Simulation summary

CuPSbSr₂ [Cmc2₁, No. 36]
functional: r²SCAN+rVV10
average Sr Bader charge: 1.41 e
average Cu Bader charge: -0.10 e
average Sb Bader charge: -1.32 e
average P Bader charge: -1.40 e

intermetallic YCu₂Zn₄ [I4/mmm, No. 139]
functional: DFT (r2SCAN)
average Y Bader charge: 1.61 e
average Cu Bader charge: -0.21 e
average Zn Bader charge: -0.29 e